With hybrid DFT (HSE06), we obtain for gallium replacing aluminum complexed with an oxygen interstitial (Ga(Al)–O(i)) in sapphire (Al2O3) (charge -1, spin 1/2, about C1 symmetry, nucleus: Al with 6 O at 1.84 to 2.04 Å, 2.73 Å from the atom with the most spin) (remark: this charge is never the stable one; the isotropic part lacks core polarization) a smallest-magnitude principal component of A(²⁷Al) of -10.1 MHz, an aluminum-27 A-tensor principal value ranked second by magnitude of -12.0 MHz and an aluminum-27 A-tensor principal value with the largest magnitude of -12.6 MHz. Calculations on carbon replacing phosphorus complexed with a phosphorus monovacancy (C(P)–V(P)) in ZB InP (charge +2, Cs symmetry, local vibrational mode: the 3rd highest of 3, mainly a stretch of In-C) with RPBE at r2SCAN's lattice yield an ω_harm (64-site cell, 1 k-point) of 462 cm^-1. With optB86b-vdW, we obtain for a bilayer of boron phosphide on WSSe (S-W-Se from the bottom) sliding from AbA Ba to AbA Cb stacking (sites lettered from the bottom, anions in capitals, strained to a common lattice) (remark: not checked against measurements) a lattice parameter of 3.221 angstrom, a change in the electrostatic potential offset (upper vacuum plateau minus lower) of 87.8 mV and a half the magnitude of the change in 2D out-of-plane polarization on switching of 0.389 pC/m. With DFT (r2SCAN), we obtain for an H atom (neighbours Ga at 1.59 Å (which has 4 O), Ga at 1.96 Å (3 O); nearest O at 2.49 and 2.53 Å) at an O vacancy holding one H (charge -1; as H on metal; the missing O was bonded to 2 In and 2 Ga; nearest metals Ga at 1.6 Å, In at 2.1 Å, Ga at 2.2 Å, In at 2.8 Å and Zn at 3.4 Å) in amorphous In-Ga-Zn oxide (In:Ga:Zn = 3:2:1) (remark: such values missed their lab check, which had only other elements; a learned potential made the glass; it may ionize in a larger cell; metals trap two of the electrons, and in HSE06 such forms are almost never as stable as charge +1) a NQCC C_Q for ²H of 0.077 MHz and a quadrupole asymmetry parameter η of 0.18. Calculations on one Au adatom on the Cu(100) surface biaxially compressed by 1.5% with r2SCAN+rVV10 (remark: this method missed its lab check on metal adatoms) yield an adsorption energy relative to the free atom (negative = bound) of -3.789 eV. With DFT-PBEsol, we obtain for the band of the symmetric Si-C stretch of CH3 bonded to Si (one mode per cell) at the reacting site after the step Ge-H* + SiMe3(NMe2) → Ge-SiMe3* + HNMe2 on Ge(111), with one H on each top Ge atom (1.2 nm² cell) (remark: the product may have lower forms) a ⟨d⟩ of the stretching bonds of 1.875 angstrom. With DD-PBE0 on r2SCAN+rVV10 geometries, we obtain for a perovskite cell of 8 SrTiO3 units with 6 of its strontium atoms replaced by lead (single SQS, zero stress, space group P4mm) (remark: not checked against measurements) a calculated energy gap of 2.77 eV. Calculations on chlorine replacing oxygen complexed with gallium replacing zirconium (Cl(O)–Ga(Zr)) in m-ZrO2 (charge -1, spin 1/2, on the O site with 3 Zr at a mean 2.09 Å, about C1 symmetry, nucleus: Zr with 7 O at 2.03 to 2.32 Å, 3.97 Å from the atom with the most spin) with hybrid DFT (HSE06) (remark: hardly checked against measurements for such a metal; this charge is never the stable one; much of the isotropic part may be the PAW potential's error; the isotropic part is numerically unsure by about 3 MHz; the orbital term is left out, and may be large; the isotropic part lacks core polarization) yield a ⁹¹Zr Fermi contact term A_iso of 5.28 MHz. With rev-vdW-DF2, we obtain for the dissociation step *Hf(HCl)(NH)Cl → *Hf(NH)Cl + *HCl on the (100) facet of HfN terminated by both Hf and N (remark: freeing the products takes more than this barrier; a reactant or product has no intact minimum; further bonds break past the saddle) a Hf–Cl distance in the transition state, breaking bond of 3.78 angstrom, a rigid-slab imaginary frequency at the first-order saddle point, given as a positive number of 29 cm^-1, a net QTAIM charge on the adsorbate in the transition state of -0.62 e and a ZPE correction to Ea,fwd of -0.01 eV. With PW6B95-D3(BJ)//ωB97X-D3(BJ), we obtain for the entrance-channel complex of the gas-phase IrHF5 + BH3 → IrH2F4 + BH2F exchange reaction (spin quartet) (remark: not checked against measurements; strong spin-orbit coupling is left out) a relative enthalpy at 298 K (vs. separated reactants) of -121.8 kJ mol⁻¹. With hybrid DFT (HSE06), we obtain for arsenic replacing nitrogen complexed with manganese replacing gallium (As(N)–Mn(Ga)) in wurtzite GaN (charge 0, spin 2, about C3v symmetry, nucleus: Ga with 4 N at 1.92 to 1.96 Å, 3.26 Å from the atom with the most spin, mean of 6 alike) a nuclear quadrupole coupling constant (NQCC) of gallium-69 of -8.62 MHz, a η of 0.69, a net spin within the atom's Voronoi cell of 0.009 electrons, a s-orbital spin population in the atom's PAW sphere of 0.004 electrons, a Np↑ − Np↓ in the atom's PAW sphere of 0.005 electrons and a Nd↑ − Nd↓ in the atom's PAW sphere of 0.003 electrons. Calculations on a boron interstitial defect (B(i)) in WN [Pm-3m] (p(B2H6) = p(H2) = 1 bar, assuming no compound formation) with PBEsol on rescaled r2SCAN geometries (remark: not checked against measurements; beyond the dilute limit, so only a formal value) yield a common logarithm of the equilibrium B-to-host atom ratio in solid solution at 100 °C of 8.5, a common logarithm of the equilibrium B-to-host atom ratio in solid solution at 400 °C of 6.5 and a common logarithm of the equilibrium B-to-host atom ratio in solid solution at 800 °C of 5.7. With TASK, we obtain for missing O atom with N added, near the boundary of amorphous Al2O3 on amorphous InGa3Zn2O8 (distance from interface 1 into the amorphous Al2O3: 5.2 Å) (remark: one site in one model; includes a wider rearrangement of the stack; the same calculation in HSE06 missed its lab check) a (+3/+1) charge transition level above the VBM of amorphous InGa3Zn2O8 of 0.83 eV and a (+2/0) charge transition level above the VBM of amorphous InGa3Zn2O8 of 0.59 eV. Calculations on the reaction ScCp2Cl* → ScCp2* + Cl* on Al/Sc-terminated Al3Sc(111) precovered with 2.5 (Cp) per nm² (surface cell area 2.03 nm²) with optB88-vdW//rev-vdW-DF2 (remark: the same calculation in rev-vdW-DF2 missed its lab check on clean surfaces' barriers; an adsorbed state may be short-lived; the surface itself rearranges) yield an ETS − EIS, with the adsorbed reactant as initial state of 0.80 eV. Calculations on 2H-MoSe2:Fe (P63/mmc, [Fe] = 6.7×10²⁰ cm⁻³, 4.17% of Mo sites) (3D bulk layered phase, charge-neutral ordered dopants, undoped r2SCAN+rVV10 cell, mm2 dopant site, no spin-orbit) with r2SCAN on r2SCAN+rVV10 geometries (remark: not checked against measurements; another form is close in energy, and other methods may prefer it) yield a doping-induced shift of the lowest level of the split valence band edge (majority spin) of -0.292 eV, a share of the majority-spin VBM spectral weight carried by the lowest split level of 31 %, a shift due to doping of the second-lowest majority-spin level arising from the splitting of the valence band maximum (VBM) of 0.069 eV and a spectral weight of the next-to-lowest majority-spin level formed by the splitting of the top of the valence band of 62 %. Calculations on gaseous SnCl3(OiPr) (name: trichloro(isopropoxo)tin) with binary-encounter-Bethe (BEB) theory on G0W0 levels//ωB97X-D3(BJ) (remark: not checked against measurements) yield a total electron ionization cross section at 100 eV of 22.5 Å², a total electron ionization cross section at 200 eV of 17.7 Å², a total electron ionization cross section at 500 eV of 10.2 Å² and a total electron ionization cross section at 1000 eV of 6.16 Å². With hybrid DFT (HSE06), we obtain for Si on Hf's site near the interface of monoclinic HfO2(001) on amorphous SiO2 (3.9 Å from interface 1 on the m-HfO2 side, 7-fold O-coordinated site) (remark: one site in one model; includes a wider rearrangement of the stack; involves a charge at which the stack's own anions bond to each other; this method missed its lab check) an effective correlation energy U for defect charge q = +1 of -0.31 eV. With ωB97M-V//r2SCAN+rVV10, we obtain for the reaction Ga(C2H5)3(g) → Ga(C2H5)2* + C2H5* (dissociative adsorption; Ga(C2H5)2 goes to the Sb atom and C2H5 to the In atom) at two bonded surface atoms (bare In and bare Sb) on InSb(110) clean surface (1.80 nm² surface cell) (remark: not checked against measurements) an adsorption energy before reaction, E(adsorbed) − E(separated) of -0.97 eV and a reaction energy relative to the separated reactants of -1.13 eV. With r2SCAN on HSE06 geometries, we obtain for beryllium replacing gallium complexed with fluorine replacing oxygen (Be(Ga)–F(O)) in monoclinic Ga2O3 (charge +1, spin 1/2, on the Ga site with 4 O at a mean 1.84 Å and the O site with 3 Ga at a mean 1.91 Å, about C1 symmetry, nucleus: O with 3 Ga at 1.87 to 1.99 Å, 2.43 Å from the atom with the most spin) (remark: in a test radical the isotropic part was over 25% off the all-electron value) a ¹⁷O A_iso of -52.9 MHz and a ¹⁷O anisotropic HFCC A_aniso (A∥ = A_iso + 2A_aniso) of -39.5 MHz. With DFT (r2SCAN), we obtain for Mg at the coincidence interface of Rh(111) with Si-terminated 3C-SiC(111) (substituting on the most compressed Rh site, one solute atom per 0.75 nm², matched at 4:3 surface cells, rotated by 30°, SiC strained by 0.7% and 0.7%) (remark: not checked against measurements; an idealized interface, with no sites tried inside the SiC) an energy change on moving the solute from a substitutional site in bulk Rh to the segregation site of -0.07 eV. Calculations on the gas-phase protonolysis TS for TaF4I + HI → TaF3I2 + HF (along the singlet reaction coordinate) with ωB97X-D3(BJ) yield a d(Ta–F) of the breaking bond of 2.06 angstrom, a MBO of the breaking Ta–F bond of 0.59, a d(H–I) of the breaking bond of 1.82 angstrom, a MBO of the breaking H–I bond of 0.60, a forming Ta–I bond length of 2.93 angstrom and a Mayer bond order of the forming Ta-I bond of 0.50. With r2SCAN+rVV10 on r2SCAN geometries, we obtain for (10-10) cleavage through a layer of interstitial H in Si3N4 [P63/m] (β-Si3N4 type, H coverage of the cleavage plane 4.53 atoms/nm² (1 per primitive 1×1 cell), neutral supercell, cleavage between atomic layers 1.24 Å apart, Si termination on both faces) (remark: not checked against measurements; may be of another magnetic state; may depend on the slab's thickness) a change in relaxed cleavage energy per hydrogen atom (energy of segregation from the crystal to the cleaved surface, negative means embrittlement) of -3.40 eV, a relative change in relaxed work of separation with respect to the pure crystal of -46.6 % and a relaxed cleavage energy (sum over both faces) of 2.82 J/m². With PBEsol ΔSCF on r2SCAN+rVV10 geometries, we obtain for a Cl atom (in Cl4Si2; bonded to Si; one of 2 alike) of reacted Si2Cl6 (split into Cl4Si2 (on La and O) and 2 × Cl (on La)) on clean (0001) surface of hexagonal La2O3 (surface concentration Γ = 0.83 nm⁻²) (remark: not checked against measurements; other products may be lower; a little less sure, as it converged slowly) a Cl 2p3/2 BE shift (reference: Cl attached to Si in Si2Cl6 vapor) of -2.27 eV. Calculations on the etch step *YF2 + *O + HF(g) + H2O(g) → *YF2-F + *O-H + H2O(g) (HF splitting its H-F bond over YF2 and O, with H2O as the proton's relay) on fluorinated bixbyite Y2O3(111), with 9.3 F per nm² (Y site with starting neighbours O 2.20, O 2.22, O 2.28, O 2.33, F 2.29, F 2.38 Å, cell area 1.94 nm²) with r2SCAN+rVV10 (remark: the surface has many forms, and lower ones may exist) yield a change in supercell dipole along the outward surface normal, from the pre-reaction surface to the post-reaction surface free of gaseous products of -0.35 e Å.